First-principles data

Crystal  Space group  Case  Theory  Largest persistent d-electron local moment in the paramagnet [μB]  Maximum instantaneous local moment of a d shell [μB]  m*/m_band
TaFePtPd  I-4m2, no. 119  +2% biaxial strain in the (001) plane  PBEsol+DMFT  1.895  2.369  3.479
BaAuNiAs2  I-4m2  -  PBEsol+DMFT  0.187  1.009  1.381